r²SCAN run on Sc3Si in P4_2/n, tetragonal, (310)-oriented surface finished: electron work function = 3.24 eV